When the band of the Hf-O stretch of OH bonded to Hf (the higher in wavenumber of 2 such; one mode per cell) at the reacting site after the step O-HfCl2(OH)* + H2O → O-HfCl(OH)2* + HCl (earlier: HfCl4 binds at O-H and loses Cl as HCl, then H2O replaces the grafted group's Cl with OH, releasing HCl) on α-cristobalite SiO2(101) slab bearing 4.9 single silanols (≡Si-OH) per square nanometer of surface (1.6 nm² cell) is calculated with r2SCAN+rVV10 (remark: not checked against measurements; the product may have lower forms; less sure, as it couples to atoms that were held), the IR band intensity per simulation cell (electric field along the surface normal) is 78 km/mol.